Relaxed structures from a DFT study of an O vacancy near the interface of amorphous Al2O3 on bixbyite In2O3(001)

They can include metastable forms and reference structures, such as a clean host or a free molecule. Learned potentials proposed many of the starting structures, and made any amorphous part.

A periodic cell (Al44In48O137, charge +2), relaxed in HSE06:
229
Lattice="10.1571 0 0 0 10.1571 0 0 0 26.5713" pbc="T T T"
O 8.755 6.413 0.009
O 6.443 4.2 0.06
O 1.895 4.559 0.181
O 3.816 9.596 0.395
In 7.821 2.841 1.087
In 0.086 5.031 1.122
In 5.285 0.701 1.227
In 5.29 5.641 1.183
In 7.67 7.884 1.21
In 2.564 8.016 1.185
In 0.119 10.127 1.206
In 2.716 2.925 1.264
O 6.31 9.217 2.111
O 9.227 1.451 2.164
O 4.179 4.221 2.205
O 1.15 6.577 2.193
O 3.961 6.951 2.327
O 3.644 1.468 2.544
O 8.701 4.267 2.461
O 6.748 6.472 2.478
O 9.056 8.843 2.526
O 1.611 9.385 2.456
O 6.45 1.885 2.591
O 1.336 3.779 2.661
In 7.746 0.291 3.379
In 2.634 5.369 3.361
In 9.953 2.824 3.731
In 0.419 7.881 3.737
In 5.508 7.893 3.681
In 4.888 2.822 3.762
In 2.661 0.305 4.053
In 7.743 5.331 4.056
O 3.969 8.836 4.745
O 1.327 1.829 4.844
O 6.424 3.783 4.829
O 9.055 6.903 4.808
O 8.723 1.391 4.889
O 3.636 4.241 4.904
O 1.693 6.47 4.901
O 6.751 9.298 4.86
O 6.287 6.54 5.21
O 1.244 9.227 5.221
O 4.093 1.45 5.279
O 9.173 4.151 5.257
In 0.134 0.597 6.248
In 2.66 7.871 6.242
In 7.725 7.864 6.235
In 5.204 10.067 6.239
In 2.675 2.802 6.26
In 7.758 2.795 6.259
In 5.209 4.995 6.26
In 0.132 5.672 6.256
O 6.331 1.446 7.185
O 1.252 4.132 7.221
O 4.081 6.524 7.201
O 9.17 9.198 7.172
O 3.636 9.285 7.549
O 1.713 1.356 7.592
O 9.109 1.809 7.646
O 6.782 4.213 7.56
O 8.714 6.442 7.557
O 6.391 8.833 7.626
O 4.019 3.75 7.676
O 1.325 6.896 7.653
In 7.756 0.233 8.41
In 2.667 5.316 8.453
In 0.501 2.761 8.787
In 5.56 2.769 8.785
In 4.864 7.852 8.768
In 9.941 7.853 8.775
In 2.667 0.221 9.125
In 7.776 5.302 9.106
O 6.417 6.869 9.829
O 6.791 1.337 9.925
O 4.019 1.776 9.932
O 9.12 3.722 9.866
O 1.333 8.802 9.911
O 8.726 9.264 9.938
O 1.718 4.174 10.002
O 3.639 6.429 9.97
O 6.37 4.106 10.302
O 9.213 6.48 10.328
O 4.076 9.191 10.32
O 1.252 1.406 10.37
In 5.214 0.552 11.303
In 7.799 2.747 11.267
In 0.16 4.93 11.319
In 5.255 5.638 11.277
In 2.681 7.847 11.319
In 7.741 7.82 11.277
In 0.128 10.021 11.32
In 2.691 2.718 11.356
O 4.149 4.062 12.207
O 6.301 9.154 12.215
O 9.185 1.387 12.38
O 1.259 6.448 12.392
O 6.446 1.813 12.597
O 8.788 4.134 12.608
O 6.821 6.377 12.582
O 4.037 6.889 12.682
O 9.111 8.783 12.653
O 1.673 9.198 12.697
O 3.635 1.323 12.839
O 1.415 3.677 12.798
In 7.682 0.132 13.423
In 2.784 5.294 13.433
In 4.961 2.726 13.805
In 0.402 7.756 13.834
In 10.026 2.711 13.884
In 5.545 7.74 13.9
In 7.906 5.305 14.128
In 2.593 0.056 14.276
O 4.095 4.395 14.88
O 8.932 6.973 14.879
O 6.976 8.963 14.878
O 6.753 3.531 15.013
O 4.179 9.018 14.969
O 1.05 1.35 15.074
O 8.687 1.067 15.22
O 5.82 1.227 15.153
O 6.207 6.173 15.236
O 9.397 4.157 15.258
O 2.153 6.186 15.311
O 1.179 8.823 15.543
Al 7.265 1.971 15.758
Al 7.95 8.022 15.929
Al 4.802 0.124 16.024
Al 10.134 0.093 16.092
Al 5.867 4.672 16.066
O 3.369 1.149 16.183
Al 3.114 4.887 16.318
O 1.669 3.815 16.439
Al 0.098 4.736 16.647
Al 1.92 1.994 16.695
Al 1.762 7.258 16.732
O 9.139 8.955 16.919
O 4.631 3.973 17.17
O 0.193 6.431 17.204
O 7.345 4.826 17.296
O 6.957 7.622 17.356
O 0.681 0.931 17.521
O 7.268 2.005 17.534
O 3.173 6.182 17.592
O 5.531 9.931 17.569
O 9.679 3.783 18.122
Al 7.925 3.467 18.298
Al 7.433 6.25 18.288
Al 9.848 8.008 18.332
O 1.499 8.241 18.297
O 2.418 2.592 18.449
Al 5.807 8.415 18.501
Al 4.116 3.051 18.56
Al 6.524 0.803 18.711
Al 0.981 3.458 19.15
Al 4.095 6.178 19.163
O 5.957 6.325 19.223
O 4.173 8.032 19.166
Al 0.802 0.589 19.261
O 5.028 1.735 19.433
O 8.74 6.865 19.361
O 6.823 9.37 19.571
O 9.75 9.431 19.59
O 6.959 3.825 19.719
O 4.169 4.4 19.677
Al 2.568 8.557 19.671
O 1.47 4.932 19.836
O 2.46 0.156 19.864
O 7.739 1.374 20.06
O 0.289 2.1 20.104
Al 6.051 5.186 20.648
Al 8.277 9.781 20.615
Al 3.952 0.922 20.818
Al 6.498 2.463 20.922
O 2.291 7.44 21.063
O 4.44 6.123 21.212
Al 8.573 6.752 21.173
Al 1.505 5.849 21.263
Al 3.808 4.176 21.431
Al 9.233 2.198 21.467
O 3.164 2.423 21.537
O 7.376 5.626 21.706
O 7.997 8.341 21.743
O 5.553 1.145 21.785
O 5.517 3.851 21.802
O 10.038 6.098 21.924
O 3.731 9.442 21.885
O 9.21 0.486 21.988
O 7.759 2.849 22.13
Al 3.953 7.594 22.173
O 0.099 3.364 22.419
O 2.383 4.655 22.367
Al 1.77 2.806 22.659
O 1.518 0.963 22.901
Al 6.998 4.145 23.108
O 5.462 7.728 23.235
Al 2.985 0.049 23.255
Al 9.934 4.947 23.313
Al 7.087 8.343 23.286
Al 0.042 0.084 23.373
Al 5.774 1.176 23.528
O 3.228 7.079 23.831
O 0.173 8.549 23.922
O 6.994 10.041 24.007
O 6.126 5.303 24.137
O 4.162 0.912 24.203
O 6.142 2.751 24.195
O 8.452 4.694 24.17
O 0.927 5.845 24.41
O 1.65 3.114 24.477
Al 4.872 6.472 24.528
O 8.008 7.401 24.45
Al 1.733 7.787 24.527
O 2.433 9.443 24.701
O 9.537 1.074 24.752
Al 2.198 4.735 25.045
O 3.971 4.856 25.179
Al 7.448 5.828 25.263
Al 8 0.378 25.398
Al 9.505 7.749 25.424
Al 0.446 2.308 25.548
Al 5.211 3.515 25.479
Al 3.199 0.59 25.781
O 5.856 6.836 26.106
O 1.095 7.777 26.213
O 8.813 9.204 26.341
O 4.191 2.201 26.399
O 9.578 3.29 26.539
O 7.028 1.187 26.559
O 1.558 1.271 26.56

A periodic cell (Al44In48O137), relaxed in HSE06:
229
Lattice="10.1571 0 0 0 10.1571 0 0 0 26.5713" pbc="T T T"
O 6.474 4.168 0.081
O 1.876 4.369 0.146
O 3.987 9.641 0.267
In 2.886 7.714 0.815
In 7.854 2.744 1.118
In 0.11 4.946 1.108
In 0.276 9.797 1.077
In 5.34 0.633 1.24
In 7.629 7.779 1.194
In 2.744 2.81 1.253
In 5.314 5.56 1.323
O 9.345 1.237 2.073
O 4.22 4.067 2.217
O 1.182 6.378 2.178
O 6.338 9.135 2.165
O 1.803 9.129 2.365
O 3.702 1.368 2.537
O 8.751 4.125 2.49
O 6.844 6.363 2.544
O 9.125 8.676 2.465
O 6.529 1.785 2.616
O 4.067 6.797 2.591
O 1.402 3.638 2.677
In 7.862 0.146 3.318
In 2.675 5.272 3.358
In 0.534 7.753 3.635
In 10.006 2.673 3.671
In 5.563 7.795 3.747
In 4.937 2.716 3.768
In 2.699 0.154 3.969
In 7.831 5.244 4.076
O 1.381 1.706 4.827
O 6.469 3.703 4.836
O 9.141 6.83 4.813
O 4.039 8.785 4.82
O 8.773 1.291 4.861
O 3.684 4.147 4.923
O 1.751 6.374 4.922
O 6.837 9.221 4.875
O 1.276 9.126 5.186
O 4.13 1.365 5.272
O 9.24 4.045 5.261
O 6.375 6.453 5.277
In 0.184 0.506 6.213
In 2.711 2.713 6.228
In 7.805 2.715 6.229
In 5.246 4.92 6.25
In 0.184 5.604 6.232
In 2.693 7.804 6.229
In 7.797 7.803 6.225
In 5.25 9.999 6.226
O 6.369 1.384 7.191
O 1.295 4.062 7.215
O 4.121 6.457 7.21
O 9.22 9.14 7.191
O 1.738 1.295 7.588
O 9.142 1.74 7.635
O 6.823 4.136 7.567
O 8.764 6.377 7.57
O 6.435 8.777 7.635
O 3.663 9.223 7.572
O 4.049 3.681 7.683
O 1.363 6.835 7.668
In 7.782 0.185 8.405
In 2.705 5.258 8.437
In 0.519 2.717 8.76
In 5.593 2.719 8.778
In 4.884 7.812 8.756
In 9.973 7.796 8.772
In 2.692 0.179 9.117
In 7.789 5.259 9.095
O 6.429 6.834 9.839
O 6.81 1.298 9.945
O 4.036 1.744 9.94
O 9.134 3.672 9.875
O 1.342 8.774 9.908
O 8.74 9.225 9.939
O 1.728 4.141 9.989
O 3.652 6.399 9.971
O 6.386 4.078 10.309
O 9.206 6.445 10.341
O 4.098 9.165 10.333
O 1.265 1.376 10.361
In 5.212 0.544 11.323
In 2.693 2.696 11.344
In 7.794 2.723 11.282
In 0.153 4.888 11.302
In 5.258 5.616 11.276
In 2.695 7.831 11.306
In 7.737 7.803 11.274
In 0.13 10.01 11.306
O 4.147 4.049 12.177
O 6.301 9.148 12.23
O 9.183 1.378 12.385
O 1.244 6.435 12.357
O 6.43 1.819 12.641
O 8.765 4.128 12.639
O 6.805 6.378 12.602
O 9.101 8.781 12.639
O 4.033 6.88 12.689
O 1.681 9.193 12.674
O 3.626 1.316 12.849
O 1.368 3.657 12.755
In 7.681 0.132 13.432
In 2.745 5.278 13.386
In 0.39 7.751 13.792
In 4.921 2.737 13.853
In 10.001 2.733 13.91
In 5.526 7.753 13.918
In 7.872 5.313 14.141
In 2.569 0.062 14.279
O 3.83 4.257 14.821
O 8.916 6.982 14.863
O 6.982 8.959 14.885
O 4.167 9.048 14.981
O 1.053 1.393 15.074
O 6.71 3.573 15.084
O 8.672 1.116 15.209
O 5.794 1.248 15.216
O 9.329 4.15 15.332
O 6.127 6.156 15.252
O 2.13 6.266 15.263
O 1.104 8.88 15.457
Al 7.25 2.003 15.783
Al 7.985 8.052 15.95
Al 4.777 0.129 16.084
Al 10.13 0.155 16.087
Al 6.009 4.742 16.24
O 3.336 1.15 16.254
Al 3.037 4.921 16.287
O 1.588 3.849 16.419
Al 1.909 2.068 16.714
Al 0.041 4.76 16.714
Al 1.647 7.289 16.67
O 9.128 9.043 16.923
O 4.622 4.099 17.127
O 0.086 6.49 17.2
O 7.436 4.873 17.398
O 7.051 7.599 17.377
O 0.638 1.046 17.524
O 7.29 2.053 17.555
O 5.55 9.884 17.595
O 2.82 6.102 17.654
O 1.446 8.46 18.063
O 9.744 3.922 18.31
Al 7.976 3.471 18.405
Al 7.569 6.309 18.413
Al 9.841 8.114 18.36
O 2.447 2.756 18.462
Al 4.161 3.194 18.554
Al 5.835 8.286 18.588
Al 6.5 0.808 18.707
O 4.127 7.958 18.997
Al 0.756 0.671 19.257
Al 1.083 3.567 19.33
O 5.012 1.813 19.386
Al 3.324 6.186 19.405
O 6.204 6.59 19.433
Al 2.591 8.682 19.381
O 8.883 6.935 19.462
O 6.797 9.41 19.602
O 9.722 9.518 19.608
O 6.924 3.901 19.729
O 4.272 4.554 19.66
O 2.458 0.237 19.77
O 7.716 1.448 20.041
O 0.295 2.162 20.138
O 1.862 4.873 20.231
O 2.127 7.317 20.384
Al 5.926 5.294 20.606
Al 8.216 9.811 20.651
Al 3.922 0.99 20.766
Al 6.447 2.551 20.908
O 4.264 6.218 21.255
Al 8.539 6.766 21.263
Al 3.672 4.216 21.415
Al 9.191 2.242 21.477
O 3.075 2.452 21.472
O 5.507 1.202 21.734
Al 1.653 6.118 21.665
O 5.423 3.925 21.785
O 7.286 5.655 21.764
O 7.866 8.354 21.8
O 3.725 9.445 21.789
O 9.12 0.532 21.994
O 10.038 6.108 22.002
O 7.716 2.917 22.104
Al 3.954 7.68 22.213
O 0.094 3.368 22.418
Al 1.753 2.781 22.713
O 2.436 4.609 22.668
O 1.458 0.911 22.876
O 2.41 7.284 22.974
Al 6.947 4.214 23.084
Al 2.905 10.12 23.196
Al 10.1 0.105 23.377
Al 9.94 4.918 23.368
Al 6.946 8.3 23.358
Al 5.694 1.204 23.486
O 5.213 7.698 23.512
O 10.156 8.587 23.892
O 6.869 10.029 23.991
O 4.056 0.935 24.079
O 6.097 2.762 24.147
O 8.443 4.641 24.171
O 6.131 5.29 24.254
O 7.9 7.318 24.434
O 1.581 3.042 24.498
O 0.901 5.839 24.521
Al 1.548 7.801 24.503
O 2.489 9.322 24.661
O 9.468 1.056 24.777
Al 4.964 6.43 24.886
Al 2.198 4.668 25.026
O 3.965 4.892 25.181
Al 7.899 0.378 25.39
Al 7.507 5.702 25.359
Al 9.332 7.795 25.414
Al 5.23 3.509 25.486
Al 0.435 2.239 25.612
Al 3.242 0.586 25.723
O 0.79 8.056 26.223
O 4.181 2.223 26.32
O 6.055 6.785 26.303
O 8.541 9.162 26.312
O 1.592 1.173 26.513
O 6.949 1.248 26.511
O 9.543 3.247 26.542
O 8.787 6.338 26.56

A periodic cell (Al44In48O137, charge +1, net moment 1 μB), relaxed in HSE06:
229
Lattice="10.1571 0 0 0 10.1571 0 0 0 26.5713" pbc="T T T"
O 8.782 6.335 0.016
O 6.494 4.187 0.066
O 1.896 4.422 0.108
O 3.9 9.595 0.328
In 2.68 7.85 1.045
In 7.845 2.759 1.125
In 0.128 4.955 1.109
In 0.184 9.908 1.123
In 5.301 0.65 1.235
In 2.739 2.854 1.234
In 7.614 7.803 1.201
In 5.307 5.574 1.298
O 9.292 1.301 2.107
O 6.312 9.161 2.148
O 4.202 4.113 2.212
O 1.192 6.463 2.16
O 1.706 9.225 2.403
O 3.665 1.403 2.528
O 8.737 4.173 2.482
O 6.799 6.394 2.534
O 4.012 6.858 2.484
O 9.085 8.719 2.482
O 6.489 1.814 2.607
O 1.371 3.696 2.646
In 7.806 0.19 3.349
In 2.659 5.298 3.37
In 9.982 2.729 3.696
In 0.473 7.792 3.683
In 5.531 7.828 3.732
In 4.913 2.745 3.772
In 2.676 0.216 4.009
In 7.794 5.267 4.077
O 1.355 1.756 4.829
O 6.445 3.727 4.834
O 9.099 6.85 4.815
O 4 8.802 4.791
O 8.748 1.326 4.868
O 3.661 4.176 4.914
O 1.716 6.407 4.906
O 6.795 9.244 4.873
O 1.253 9.163 5.195
O 4.106 1.391 5.271
O 9.211 4.078 5.26
O 6.333 6.481 5.255
In 0.156 0.538 6.23
In 2.691 2.744 6.247
In 7.78 2.74 6.245
In 0.154 5.624 6.249
In 2.67 7.828 6.238
In 7.76 7.821 6.238
In 5.223 10.021 6.238
In 5.227 4.944 6.262
O 6.346 1.404 7.19
O 1.273 4.085 7.216
O 4.096 6.48 7.203
O 9.192 9.158 7.183
O 1.721 1.314 7.585
O 9.123 1.763 7.639
O 6.803 4.162 7.566
O 8.737 6.397 7.567
O 6.409 8.795 7.634
O 3.644 9.244 7.561
O 4.034 3.704 7.679
O 1.339 6.855 7.658
In 7.763 0.202 8.413
In 2.684 5.279 8.446
In 0.505 2.732 8.774
In 5.575 2.736 8.789
In 4.868 7.825 8.764
In 9.954 7.816 8.777
In 2.677 0.194 9.121
In 7.778 5.272 9.106
O 6.418 6.846 9.838
O 6.796 1.312 9.944
O 4.023 1.754 9.935
O 9.121 3.688 9.877
O 1.333 8.784 9.903
O 8.728 9.238 9.937
O 1.717 4.152 9.988
O 3.641 6.411 9.968
O 6.378 4.088 10.308
O 9.2 6.457 10.338
O 4.086 9.175 10.326
O 1.256 1.387 10.359
In 5.204 0.55 11.325
In 2.688 2.703 11.349
In 7.789 2.732 11.287
In 0.148 4.899 11.309
In 5.252 5.624 11.281
In 2.687 7.839 11.309
In 7.727 7.811 11.277
In 0.122 10.02 11.309
O 4.144 4.052 12.173
O 6.294 9.153 12.229
O 9.178 1.384 12.385
O 1.245 6.44 12.36
O 6.428 1.822 12.637
O 8.768 4.131 12.64
O 6.805 6.38 12.602
O 9.095 8.788 12.636
O 4.031 6.884 12.687
O 1.676 9.201 12.669
O 3.63 1.315 12.846
O 1.368 3.662 12.757
In 7.675 0.135 13.434
In 2.75 5.278 13.39
In 0.385 7.759 13.784
In 4.928 2.733 13.853
In 10.008 2.728 13.91
In 5.529 7.746 13.919
In 7.881 5.311 14.142
In 2.581 0.056 14.276
O 3.849 4.253 14.819
O 8.926 6.978 14.863
O 6.984 8.954 14.885
O 4.174 9.039 14.984
O 1.068 1.386 15.072
O 6.729 3.564 15.082
O 8.687 1.107 15.208
O 5.811 1.241 15.213
O 9.347 4.144 15.336
O 6.139 6.15 15.255
O 2.154 6.25 15.271
O 1.117 8.868 15.453
Al 7.266 1.996 15.783
Al 7.992 8.049 15.945
Al 4.795 0.12 16.081
Al 10.143 0.146 16.081
Al 6.023 4.729 16.233
O 3.358 1.143 16.257
Al 3.059 4.91 16.288
O 1.611 3.838 16.43
Al 1.926 2.055 16.708
Al 0.066 4.75 16.715
Al 1.669 7.282 16.66
O 9.141 9.032 16.92
O 4.641 4.08 17.124
O 0.111 6.481 17.201
O 7.449 4.857 17.398
O 7.065 7.587 17.376
O 0.656 1.031 17.519
O 7.314 2.039 17.558
O 5.569 9.874 17.595
O 2.851 6.09 17.66
O 1.468 8.45 18.056
O 9.769 3.914 18.319
Al 9.861 8.092 18.343
Al 8.001 3.462 18.399
Al 7.583 6.294 18.404
O 2.471 2.732 18.468
Al 4.184 3.17 18.545
Al 5.861 8.278 18.58
Al 6.53 0.79 18.701
O 4.159 7.948 19.006
Al 0.78 0.643 19.244
Al 1.107 3.537 19.332
O 5.043 1.798 19.398
Al 3.399 6.183 19.392
O 6.224 6.565 19.438
Al 2.61 8.658 19.369
O 8.899 6.913 19.451
O 6.822 9.391 19.602
O 9.748 9.489 19.604
O 6.955 3.872 19.737
O 4.302 4.529 19.654
O 2.481 0.21 19.771
O 7.746 1.421 20.049
O 0.318 2.129 20.133
O 1.901 4.808 20.282
O 2.166 7.281 20.371
Al 5.951 5.255 20.599
Al 8.246 9.781 20.64
Al 3.938 0.966 20.76
Al 6.456 2.515 20.904
Al 8.554 6.736 21.239
O 4.29 6.186 21.25
Al 9.197 2.206 21.449
Al 3.675 4.188 21.404
O 3.09 2.417 21.483
Al 1.675 6.086 21.643
O 5.516 1.169 21.745
O 5.437 3.895 21.785
O 7.311 5.622 21.77
O 7.898 8.323 21.8
O 3.743 9.42 21.79
O 9.142 0.501 21.99
O 10.059 6.086 21.979
O 7.729 2.872 22.108
Al 3.972 7.659 22.175
O 0.11 3.334 22.405
Al 1.765 2.744 22.712
O 2.471 4.572 22.717
O 1.478 0.876 22.908
O 2.437 7.245 22.956
Al 6.976 4.172 23.064
Al 2.929 10.084 23.199
Al 9.951 4.89 23.331
Al 10.104 0.094 23.379
Al 6.989 8.279 23.352
Al 5.7 1.172 23.494
O 5.247 7.666 23.477
O 10.155 8.579 23.918
O 6.884 9.997 24.006
O 4.07 0.887 24.114
O 6.101 2.73 24.156
O 8.475 4.607 24.169
O 6.173 5.227 24.256
Al 1.536 7.761 24.442
O 1.59 3.016 24.502
O 0.9 5.83 24.482
O 7.911 7.298 24.468
O 2.528 9.244 24.652
O 9.461 1.054 24.771
Al 5.047 6.407 24.799
Al 2.21 4.658 24.954
O 3.969 4.975 25.189
Al 7.909 0.364 25.396
Al 7.549 5.652 25.362
Al 9.371 7.759 25.441
Al 5.246 3.519 25.472
Al 0.421 2.237 25.594
Al 3.207 0.533 25.728
O 0.892 7.941 26.2
O 4.186 2.223 26.326
O 5.984 6.811 26.282
O 8.621 9.163 26.331
O 1.564 1.152 26.504
O 6.96 1.216 26.533
O 9.554 3.244 26.554
